Calculated properties

Task: estimate the revPBE+D3(BJ) result for a neutral missing Na atom (6-fold site) in hexagonal Sr₂Na₂CS (P-6, no. 174) (simulation box of 36 atoms).
Answer: total magnetic moment per cell 1 μB and maximum local spin moment 0.403 μB

Task: estimate the PBEsol result for a C atom occupying a N lattice site in wurtzite AlN (P6₃mc, no. 186) (dopant: C, 6.25%).
Answer: total magnetic moment per cell 1 μB and maximum local spin moment 0.175 μB